{"formula": "lone Mg atom on a substrate-free h-BN monolayer with a four-atom hole left by taking out one B and its three nearest neighbours", "case": "as-landed position, N_sheet = 68 with PBC", "xc": "HSE06+rVV10 on r²SCAN+rVV10 geometries", "highest occupied eigenvalue aligned to the electrostatic vacuum potential on the atom's side [eV]": -4.64, "absolute LUMO level on the vacuum scale, atom side [eV]": -2.34}
{"formula": "single Pd atom on S-deficient freestanding monolayer 1T-SnS2, with a closest pair of S atoms removed from the top and bottom surfaces", "case": "as-landed position, N_sheet = 46 with PBC", "xc": "HSE06+rVV10 on r²SCAN+rVV10 geometries", "highest occupied eigenvalue aligned to the electrostatic vacuum potential on the atom's side [eV]": -6.43, "absolute LUMO level on the vacuum scale, atom side [eV]": -4.79}
{"formula": "Al adatom on free-standing 1H-MoSe2 monolayer with a MoSe_3 vacancy cut from the upper face, one Mo removed with three of its Se neighbours", "case": "adsorbed from above, 77-atom sheet supercell", "xc": "HSE06+rVV10 on r²SCAN+rVV10 geometries", "highest occupied eigenvalue aligned to the electrostatic vacuum potential on the atom's side [eV]": -5.52, "absolute LUMO level on the vacuum scale, atom side [eV]": -4.75}
{"formula": "one Zn atom on free-standing pristine monolayer 1T-ZrS2", "case": "where it lands, in a periodic sheet of 48 atoms", "xc": "HSE06+rVV10 on r²SCAN+rVV10 geometries", "remark": "the spin state depends on the k-mesh", "highest occupied eigenvalue aligned to the electrostatic vacuum potential on the atom's side [eV]": -5.06, "absolute LUMO level on the vacuum scale, atom side [eV]": -4.81}
{"formula": "one Ag atom on free-standing pristine monolayer 1T-PtS2", "case": "where it lands, in a periodic sheet of 48 atoms", "xc": "r²SCAN+rVV10", "remark": "the spin state depends on the k-mesh", "highest occupied eigenvalue aligned to the electrostatic vacuum potential on the atom's side [eV]": -4.87, "absolute LUMO level on the vacuum scale, atom side [eV]": -4.56}
{"formula": "isolated Sb atom on free-standing monolayer 1H-MoS2 with one Re-for-Mo substitution", "case": "as-landed position, N_sheet = 81 with PBC", "xc": "r²SCAN+rVV10", "highest occupied eigenvalue aligned to the electrostatic vacuum potential on the atom's side [eV]": -4.96, "absolute LUMO level on the vacuum scale, atom side [eV]": -4.48}
{"formula": "single Cr atom on freestanding monolayer 1H-WSe2 with an O_Se substitutional defect in the upper face", "case": "adsorbed from above, 81-atom sheet supercell", "xc": "HSE06+rVV10 on r²SCAN+rVV10 geometries", "highest occupied eigenvalue aligned to the electrostatic vacuum potential on the atom's side [eV]": -4.00, "absolute LUMO level on the vacuum scale, atom side [eV]": -3.58}
{"formula": "single V atom on freestanding monolayer 1H-WS2 with one W and its six coordinating S atoms removed", "case": "as-landed position, N_sheet = 74 with PBC", "xc": "HSE06+rVV10 on r²SCAN+rVV10 geometries", "highest occupied eigenvalue aligned to the electrostatic vacuum potential on the atom's side [eV]": -5.96, "absolute LUMO level on the vacuum scale, atom side [eV]": -5.30}